pristine Mo(110), band of the rock of CH3 bonded to In and Mo (the higher in wavenumber of 2 such; one mode per cell) at the reacting site after the step InMe3 → InMe2* + Me*, cell area 1.1 nm² by GGA-PBEsol (remark: not checked against measurements; the product may have lower forms) => infrared intensity (per cell, field normal to the surface) 0.0 km/mol
otherwise H-covered Si(110), band of the Si-C stretch of CH3 bonded to Si (one mode per cell) at the reacting site after the step SiH3CH3(g) → SiH3* + CH3* (at two bonded surface atoms (bare Si and bare Si)), 1.3 nm² cell by rev-vdW-DF2 (remark: not checked against measurements; the product may have lower forms) => infrared intensity (per cell, field normal to the surface) 0.8 km/mol
Nb solute atom at the [001] symmetric tilt Σ5 (310) grain boundary in face-centred cubic Ir, solute swapped for an Ir atom 1.8 Å from the plane of the boundary, one per 0.94 nm² of boundary area by r²SCAN (remark: this method missed its lab check) => segregation energy from a substitutional site in bulk Ir (negative if bound) 0.21 eV
Cl-covered monoclinic HfO2(-111), 9.2 Cl atoms/nm², ligand transfer Cl* + HI → I* + HCl, which hands I to a top Hf atom (originally bonded to 4 O and 3 Cl), 1.31 nm² surface cell by RPBE//r2SCAN+rVV10 (remark: r2SCAN+rVV10 missed its lab check on barriers; a lower path may exist; includes the strain of a crowded layer; the saddle may be that of another motion) => activation barrier (from the adsorbed state) 1.65 eV, transition-state energy (relative to the separated reactants) 1.73 eV
amorphous indium-gallium oxide (1:1 In:Ga), In atom (bonded to 7 O at 2.08 to 2.38 Å), undefected host, quenched structure no. 8 by r²SCAN (remark: such values missed their lab check, which had only other elements; a learned potential made the glass) => quadrupole coupling C_Q of ¹¹⁵In -158 MHz, field-gradient asymmetry η 0.66
splitting of surface-bound Ti(CH3)Cl3 into surface-bound Ti(CH3)Cl2 and one chlorine adatom on the silicon/titanium-terminated (131) face of C54 TiSi2 (a-axis shortest, c-axis longest) by harmonic transition-state theory on r2SCAN+rVV10//rev-vdW-DF2 (remark: the same calculation in rev-vdW-DF2 missed its lab check on barriers; the barrier may be too low, as DFT didn't follow the whole path; it probably has a faster way to split) => log10 of the forward rate constant in s⁻¹ (200 °C) 11.6, log10 of the forward rate constant in s⁻¹ (300 °C) 11.8, log10 of the forward rate constant in s⁻¹ (400 °C) 12.0, log10 of the backward rate constant in s⁻¹ (300 °C, per site at unit coverages) 1.4, log10 of the reaction probability per collision from the gas (300 °C) 0.0
HZO in Pc, N incorporated on the O sublattice, O site, 1 Hf + 2 Zr neighbours at a mean 2.11 Å, net moment 0 μB at charge +3 and 1 μB at charge +2, metastable form at charge +2 by HISS (remark: it has rearranged away from the named sites; a lower electronic state was found; the carrier changes its orbital on the way; one vibration describes it poorly; such barriers missed their lab check, and real ones can be far lower) => Marcus capture barrier (electron capture at charge +3) 0.07 eV
amorphous In-Ga-Sn-Zn oxide (In:Ga:Sn:Zn = 2:1:1:2) by r²SCAN (remark: a learned potential made the glass; this method missed its lab check) => density 6.36 g/cm³